DFT results

AuCN [R3m] / r²SCAN+D3(BJ) (remark: doubtful: two programs disagree under rev-vdW-DF2) / cell volume per atom: 18.0 Å³/atom